| compound | theory | remark | result |
|---|---|---|---|
| reaction RuCp(CO)2* → RuCp(CO)* + CO* on Ru(0001) | RPBE//rev-vdW-DF2 | - | activation barrier from the adsorbed reactant 0.16 eV |
| reaction Zn(N(CH3)2)(C2H5)* → Zn(C2H5)* + N(CH3)2* on Mo(110) | optB88-vdW//rev-vdW-DF2 | the same calculation in rev-vdW-DF2 missed its lab check; only an estimate, as no saddle converged | activation barrier from the adsorbed reactant 0.15 eV; energy of the transition state relative to the gas-phase reactant -2.61 eV |